According to MACE-MPA-0+D3(BJ) (machine-learned potential), lithium chloride (LiCl) (P6$_{3}$mc) has an elastic stiffness coefficient c$_{44}$ of 7.75 GPa.
At the LAK level, a two-dimensional crystal of dibismuth triselenide (Bi$_{2}$Se$_{3}$) shows an EA of 4.9 eV.
At the MACE-MPA-0 (machine-learned potential) level, ScYO3 (R32) shows an average volume per atom of 13 A^3/atom.
According to PBEsol, BaHgF2Cl2 (R-3m) (remark: doubtful) has a harmonic mean of the directional hole effective masses of 6.915 mₑ.
At the PBE level, RuLa$_{2}$LiO$_{6}$ (P2$_{1}$/c) (+1.5% axial strain in the [010] direction) (remark: not the ground state) shows a magnetization M of 0.3 Bohr magnetons per atom.
At the AM05 level, anti-CdCl2-type dicesium oxide (biaxially strained by -1% in the (0001) plane) shows an energy difference ΔE with respect to the unstrained lattice of 0.701 meV atom⁻¹ and a mean biaxial stress (tension positive) of -0.325 GPa.
At the PBE level, Pd$_{2}$GeBi (Cm) (under 7.5 GPa pressure) shows a distance from Ge to its farthest first-shell neighbor of 2.930 Å and a dilatation ΔV/V of -6.229 %.
At the MACE-MPA-0 (machine-learned potential) level, BiSbO$_{3}$ (R$\bar{3}$) shows an average volume per atom of 17 A^3/atom.